Simulation summary

Formula, Symmetry, Method, Volumetric mass density [g/cm3], Signed distance to the hull of all other phases (positive above) [meV/atom], Cohesive energy [eV/atom], Density of states at the Fermi level [per eV per atom]
W5Ge3, I4/mcm, r2SCAN, 15.62, 225, 6.21, 0.50